First-principles data

According to DFT-r2SCAN, Ga on Al's site next to Si on Al's site in wurtzite AlN in P63mc (charge -1, Cs symmetry, local vibrational mode: the only one, mainly a stretch of N-Si) has a Δω_harm (²⁸Si→³⁰Si at defect Si) of -6.6 cm-1 and a Δω_harm (¹⁴N → ¹⁵N at an N site 1.68 Å from the defect Si) of -23.1 cm-1.
According to r2SCAN+rVV10, the clean W(110) surface after uptake of 3.5 Br atoms/nm² (0.85 nm² cell) (remark: from a provisional projection) has an average ICOHP of the Br-W bonds for added Br coordinated to 3 W of -2.03 eV and an ICOBI_avg (Br–W) for added Br with 3 Br–W bonds of 0.32.
At the r2SCAN+rVV10//rev-vdW-DF2 level, the reaction Cu(hfac)(cod)* → Cu(CF3C(O)CC(CF3)O)(cod)* + H* on Al-terminated θ-CuAl2(001) precovered with 21.9 Cu per nm² (1.83 nm² cell, cod: 1,5-cyclooctadiene, hfac: hexafluoroacetylacetonate) (remark: the same calculation in rev-vdW-DF2 missed its lab check on clean surfaces' barriers; the barrier may be far too high, as the path may not begin at the reactant's lowest pose; counts from the reactant's rearranged layer; the top may be too high, as its layer is in a higher form than the reactant's; the layer is metastable; the clean surface was searched harder than the layer; it binds differently on the clean surface) shows a coverage-induced shift of the transition-state energy from its clean-surface value, both relative to the gas phase of -0.27 eV.
At the LAK on r2SCAN geometries level, BAs (space group F-43m) doped with C to 2.3×10²¹ cm⁻³ (6.25% substitution of B) (periodic array of neutral dopants, at the undoped r2SCAN lattice, no spin-orbit coupling) (remark: not checked against measurements) shows a computed undoped host band gap of 1.719 eV.
At the DD-PBE0 on HSE06 geometries level, an arsenic–fluorine defect pair (As_N–F_N) in wurtzite gallium nitride (charge +1, spin 1/2, about C1 symmetry, nucleus: N with 4 Ga at 1.92 to 1.96 Å, 3.37 Å from the atom with the most spin, mean of 2 alike) (remark: this charge is never the stable one; the sign means little, as η is near 1) shows a CQ(¹⁴N) of -0.33 MHz.
At the DFT-HSE06 level, interstitial N in HfZrO4 in Pc (net spin 0 μB at charge +3 and 1 μB at charge +2, in a metastable form at charge +2) (remark: such values missed their lab check) shows an energy released on relaxing charge state +3 from the equilibrium geometry of charge state +2 to its own of 1.95 eV.
According to PBEsol ΔSCF on r2SCAN+rVV10 geometries, an N atom (in C6H18N3Zr; bonded to 2 C and Zr; accepting an H bond from N; one of 3 alike) of the adsorbed product of the step N-H* + Zr(NMe2)4 → N-Zr(NMe2)3* + HNMe2 on (111) face of TiN with NH filling all positions of the missing next nitrogen layer (coverage 1.08 per nm²) (remark: its lab check passed, but had no case like this; an idealized termination; the product may have lower forms; the hole is probably overscreened in this small cell) has a N 1s core-level binding energy (CLBE, Fermi-level reference, aligned to one measured peak) of 398.13 eV and a N 1s core-level shift with respect to the substrate line of 0.70 eV.
At the optB86b-vdW on r2SCAN geometries level, solute Au atoms in trinickel silicide (Ni3Si) in Pm-3m, #221 (rich limits set by the pure elements or spontaneous vacancies, ignoring other compounds) (remark: the same calculation in r2SCAN missed its lab check; this route is in doubt) shows an equilibrium Ea for Ni-vacancy-assisted diffusion from the ground-state site, Ni-rich of 2.61 eV and an equilibrium activation energy for diffusion by the Ni vacancy mechanism, relative to its most stable site (Si-rich limit) of 1.79 eV.
At the ωB97M-V//ωB97X-D3(BJ) level, gaseous Cu(MeCp) (name: (methylcyclopentadienyl)copper) (remark: not checked against measurements) shows an adiabatic ionization energy of 7.21 eV.
At the r2SCAN on r2SCAN+rVV10 geometries level, the reaction Sr-O + NH3 → Sr-NH2 + H-O of one molecule with one Sr-O bond in glassy SrTiO3 (at one 2.5 Å bond picked as typical, with the attacked Sr bonded to 8 O, and the leaving O to 1 Ti and 3 Sr at angles of 94°, 106° and 114° to the bond) (remark: the same calculation in r2SCAN+rVV10 missed its lab check on reaction energies; a learned potential made the glass; other bonds change too; the search is unsure in glasses with a metal) shows a reaction energy relative to the gas-phase molecule and the pristine glass (negative = exothermic) of 1.69 eV.
At the PBEsol on HSE06 geometries level, a fluorine–silicon defect pair (F_O–Si_Hf) in zircon-type hafnium silicate (charge 0, spin 1/2, about C1 symmetry, nucleus: O with 1 Si at 1.61 Å and 1 Hf at 2.04 Å, 2.49 Å from the atom with the most spin) shows a Fermi contact hyperfine coupling a_iso of ¹⁷O of -25.3 MHz, an anisotropic part b of the ¹⁷O hyperfine interaction (A∥ = a_iso + 2b) of -5.97 MHz, a ¹⁷O NQCC of -2.91 MHz and a net spin within the atom's Voronoi cell of 0.046 electrons.
According to rev-vdW-DF2//r2SCAN+rVV10, the reaction C (second layer) + Si (top layer) → C (top layer) + Si (second layer) (direct exchange between the top two layers; the two bonded atoms swap places directly, with no adatom or vacancy to help) on clean Si(001) 2×1 (2.36 nm² cell) (remark: not checked against measurements; a bare dimer is flat rather than buckled in some state; a structure isn't fully relaxed; its electronic state is in doubt; the reference surface relaxed to a lower form) has an activation barrier, largest rise from a minimum to a saddle of 1.79 eV and an E_rev‡, largest minimum-to-saddle rise of 2.17 eV.
At the r2SCAN on HSE06 geometries level, Ca on Al's site next to Zr on Al's site in α-Al2O3 in R-3c (charge -1, spin 1/2, about C3 symmetry, nucleus: O with 3 Al at 1.82 to 1.97 Å and 1 Zr at 2.08 Å, 2.08 Å from the atom with the most spin, mean of 3 alike) shows a net spin within the atom's Voronoi cell of 0.037 electrons.
At the DFT-HSE06 level, Mg on Si's site next to interstitial Na in alpha-quartz SiO2 in P3221 (in its lowest form at each charge) (remark: the supercell may bias an open shell's anisotropy; depends on the cell's size; not checked against measurements) shows a change in defect formation energy at -1.5% volumetric strain under hydrostatic deformation, charge state 0 of 113 meV, a change in defect formation energy at +1.5% volumetric strain under hydrostatic deformation, charge state 0 of -109 meV, a strain-induced shift in formation energy under -2% in-plane biaxial strain on (001), charge state q = 0 of 335 meV, a strain-induced shift in formation energy under +2% in-plane biaxial strain on (001), charge state q = 0 of -323 meV, a formation energy at -1% strain under [100] uniaxial stress relative to the unstrained crystal, charge state 0, energetically most favourable orientation of 40 meV and a formation energy at +1% strain under [100] uniaxial stress relative to the unstrained crystal, charge state 0, energetically most favourable orientation of -137 meV.
At the DFT-r2SCAN level, an O atom (bonded to 2 In and 1 Ga; 3.38 Å from the defect) at an O vacancy (charge +2; the missing O was bonded to 2 In and 1 Zn; nearest metals Zn at 1.9 Å, In at 1.9 Å, In at 2.3 Å, In at 3.1 Å and In at 3.2 Å) in non-crystalline In–Ga–Zn oxide with [In]:[Ga]:[Zn] = 4:1:1 (remark: such values missed their lab check; a learned potential made the glass) shows a ¹⁷O quadrupolar coupling constant C_Q of 5.39 MHz and a ηQ of 0.57.
At the LAK on r2SCAN geometries level, a Zn atom (bonded to 4 O; 3.91 Å from the defect) at an O vacancy (charge 0; the missing O was bonded to 1 In and 2 Zn; nearest metals Zn at 1.9 Å, Zn at 2.0 Å, Ga at 2.7 Å, In at 2.7 Å and Zn at 3.5 Å) in non-crystalline In–Ga–Zn oxide with [In]:[Ga]:[Zn] = 1:1:2 (remark: such values missed their lab check; a learned potential made the glass) shows a nuclear quadrupole coupling constant C_Q of ⁶⁷Zn of 33.2 MHz.
According to DFT-r2SCAN, an O atom (bonded to 2 In, 1 Ga and 1 Zn; 3.03 Å from the defect) at an O vacancy (charge +2; the missing O was bonded to 2 Ga and 1 Zn; nearest metals Zn at 2.1 Å, Ga at 2.4 Å, Zn at 2.9 Å, Ga at 2.9 Å and In at 3.1 Å) in amorphous InGaZnO4 (remark: not checked against measurements; a learned potential made the glass; without the cell's charged background, about 0.2 eV higher per unit of positive charge; with the core hole its sign may differ) has an initial-state O 1s core-level binding energy shift relative to the O average in the defect-free film of 0.38 eV and an initial-state ΔBE(O 1s) vs. the same atom without the defect of 0.31 eV.
According to RPBE on r2SCAN geometries, substitutional gallium on an tantalum site in a-Ta50N32O18 (mean over sites) (remark: not checked against measurements; a learned potential made the glass; only 2 sites gave a value; sites were chosen for an easy hop of the host's atom) has an Eb(solute–V_Ta), neighbouring pair, positive for attraction of -0.11 eV and a Q − Q_self for the vacancy hop, with Ta as the self-diffusing atom (barrier difference less binding) of -0.81 eV.
According to HSE06 ΔSCF on r2SCAN+rVV10 geometries, a C atom (in C6H17N2Si; bonded to 2 H and Si, and to Si of the surface) of reacted SiMe2(NMe2)2 (split into C6H17N2Si (on N and Si) and H (on N)) on bare (0001) β-Si3N4 (coverage 0.67 per nm²) (remark: its lab check passed, but had no case like this; the surface is metastable, as it has a lower form; other products may be lower) has an EB(C 1s) (adsorbate-free surface E_vac = 0, calibrated to one experimental line) of 289.34 eV.
According to HISS, an O vacancy with added H and F near the interface of orthorhombic Hf0.5Zr0.5O2(100) on amorphous SiO2 (0.7 Å into the orthorhombic Hf0.5Zr0.5O2 from interface 1) (remark: one site in one model; shallow levels aren't counted; its depth differs with its charge) has a stable charge state with the Fermi level at the VBM of orthorhombic Hf0.5Zr0.5O2 of 2 e and a q_stable at EF = E_CBM of orthorhombic Hf0.5Zr0.5O2 of -2 e.
According to TASK, an interstitial O atom close to the interface of amorphous Al2O3 with single-layer MoS2 (2.1 Å into the amorphous Al2O3 from interface 1, bonded to 1 Al + 1 O at charge +2, bonded to 2 Al + 1 H at charge -2) (remark: one site in one model; a metastable level in HSE06; the defect moves or rebonds away from this site; the same calculation in HSE06 missed its lab check) has a (0/-1) charge transition level above the VBM of monolayer MoS2 of 1.44 eV.
At the optB88-vdW//rev-vdW-DF2 level, the reaction Co(iPr-amd)2(g) + SiH3CH3(g) → CoSi(s) + 4 CH3CCH(g) + 2 CH3CN(g) + 1/2 C2H4(g) + 8 H2(g) + N2(g) (iPr-amd: N,N'-diisopropylacetamidinate) (remark: this method missed its lab check, putting depositions too far uphill) shows a ΔE_elec of reaction of 12.10 eV, a ΔG at 200 °C with each gas at 1 bar of 0.61 eV, a ΔG at 300 °C with each gas at 1 bar of -1.36 eV and a ΔG at 400 °C with each gas at 1 bar of -3.34 eV.
At the PBEsol on rescaled r2SCAN geometries level, a pair of substitutional vanadium (replacing copper) and interstitial oxygen atoms in copper (Cu) in Fm-3m, #225 (108-site supercell, 4.09 Å apart, sharing 1 host neighbour, O beside 6 Cu) (remark: not checked against measurements) shows an E_bind (> 0 attractive, < 0 repulsive) of 0.036 eV.
At the binary-encounter-Bethe (BEB) theory on G0W0 levels//ωB97X-D3(BJ) level, gaseous RhI (name: rhodium monoiodide) (remark: not checked against measurements) shows a total electron ionization cross section at 70 eV of 12.6 Å², a total electron ionization cross section at 100 eV of 11.9 Å², a total electron ionization cross section at 200 eV of 9.14 Å², a total electron ionization cross section at 500 eV of 5.28 Å² and a total electron ionization cross section at 1000 eV of 3.18 Å².
At the ωB97M-V/SMD//B3LYP-D4 level, IM2 in H2O-driven scission of the Si–Ge bond of the SiGe model cluster Si(OH)3–Ge(SiH3)3 in water (3 further explicit waters, in pure water, associative path; at this point: with the bond broken and a new group on the center) shows a q_IAO(central Si) of 1.96 e and a charge of the departing Ge atom in the intrinsic atomic orbital basis of -0.62 e.
At the LAK ΔSCF on r2SCAN geometries level, an In atom (neighbours O at 2.24, 2.24, 2.26, 2.28, 2.31 and 2.36 Å; H at 1.91 Å; nearest metal Ga at 3.33 Å; 1.91 Å from the defect) at an O vacancy holding one H (charge +1; as H on metal; the missing O was bonded to 4 In; nearest metals In at 2.0 Å, In at 2.3 Å, In at 2.4 Å, In at 2.5 Å and In at 3.3 Å) in amorphous indium gallium oxide with an atomic In:Ga ratio of 2:1 (remark: not checked against measurements; a learned potential made the glass; includes a lasting rearrangement of the glass; without the cell's charged background, about 0.2 eV higher per unit of positive charge) shows a ΔEB(In 3d) with respect to the pristine-film In average of 0.35 eV.
According to r2SCAN+rVV10 + spin-orbit coupling, the P_S defect in freestanding single-layer 2H-WS2 at +4% biaxial strain (remark: such values missed their lab check) has an E(-/0) - E_VBM of 0.47 eV, an E_CBM - E(-/0) of 0.51 eV and a (0/-1) charge transition level relative to the vacuum level of -5.20 eV.
At the DFT-HSE06 level, a nitrogen–hydrogen defect pair (N_O–H_i) in β-gallium oxide in C2/m, #12 (on the O site with 3 Ga neighbours at a mean 1.87 Å, net spin 1 μB at charge +1 and 0 μB at charge 0, in a metastable form at charge 0) (remark: one charge is never the lowest (negative U); such energies were too low in their lab check) shows an Eem for electron capture at q = +1 (vertical, if radiative) of 0.48 eV and a Franck-Condon photoionization energy for electron release from charge 0 of 2.69 eV.
According to RPBE on rescaled r2SCAN geometries, He trapped at a vacancy of Si in ZrSi2 in Cmcm (the lowest of the inequivalent Si sites, He next to 4 Zr and 6 Si) (remark: not checked against measurements) has a binding energy of interstitial helium to the vacancy excluding ZPE (positive for attraction) of 1.72 eV and a He–vacancy binding energy (relative to interstitial He, positive for attraction, with r2SCAN ZPE correction) of 1.78 eV.
According to LAK ΔSCF on r2SCAN geometries, an O atom (neighbours Ga at 1.85 Å (which has 5 O), In at 2.11 Å (6 O), In at 2.21 Å (7 O), In at 2.26 Å (5 O)) in amorphous In-Ga oxide (In:Ga = 3:1) (defect-free, quenched sample 8) (remark: not checked against measurements; a learned potential made the glass) has a ΔEB(O 1s) with respect to the pristine-film O average of 0.26 eV.
According to DFT-HSE06, Mg on C's site next to Sn on C's site in C in Fd-3m (charge +2, spin 1, about C3v symmetry, nucleus: Mg with 9 C at 1.82 to 2.05 Å and 1 Sn at 2.25 Å, part of the defect, 3.73 Å from the atom with the most spin) (remark: probably depends on the cell's size; the isotropic part lacks core polarization) has a ²⁵Mg Fermi contact term a_iso of 1.68 MHz and an anisotropic ²⁵Mg hyperfine coupling constant b (A∥ = a + 2b) of 0.56 MHz.
At the HSE06 on r2SCAN geometries level, the recoil ejection of Cl from the surface of hydroxylated monoclinic HfO2(001), with 7.6 bridging OH per nm², then modified (added HCl: 0.9 per nm²) (kick along the outward normal to the Cl atom, which has 1 Cl-Hf bond to the surface and is outermost, 1.06 nm² cell at 0 K) (remark: not checked against measurements) shows an unrelaxed removal energy of neutral Cl (all atoms fixed) of 5.57 eV.